First-principles data

compound, space group, method, shear modulus G [GPa], elastic modulus (E) [GPa]
CaAg2GeSe4, P-42m, r2SCAN, 9, 25
RbNiH3, P6_3/mmc, r2SCAN, 17, 44
Tm5Co2Ag, I4/mcm, r2SCAN, 16, 43
Cr4Al, R-3m, r2SCAN, 124, 273
ScInO3, R-3, r2SCAN, 77, 204
double perovskite Ca2CoTeO6, -, r2SCAN+U, 67, 176
Ag2PO3F, C2/c, r2SCAN, 10, 28
Mg2ZnAs2, P3m1, r2SCAN, 30, 78
Cs4SrSn3Se9, R3, r2SCAN+rVV10, 11, 28
Fe3Pt5, Ibam, r2SCAN, 75, 203
Cu3Cr3Te8, R-3m, r2SCAN, 20, 54
Mg3Se2S, Cc, r2SCAN+rVV10, 18, 49
VNiAl, P4mm, r2SCAN, 82, 213
Fe2Co3, I4/mmm, r2SCAN, 121, 303
Co3Ga3Ge, R-3m, r2SCAN, 76, 198
Bi2AsS2, C2/m, r2SCAN+rVV10, 23, 57
Ba3V2O8, R-3m, r2SCAN+rVV10, 38, 99
LaB4, P4/mbm, r2SCAN, 161, 368
CaMn4Al8, I4/mmm, PBEsol, 84, 198
rock-salt BaTe, Fm-3m, r2SCAN, 18, 45
ilmenite-type MnSnO3, -, r2SCAN+U, 57, 152
monoclinic Ba2CoSi2O7, -, r2SCAN+U, 33, 88
Sr2BN2Cl, Pnma, r2SCAN, 20, 53
YTaN2, Pnma, r2SCAN, 155, 380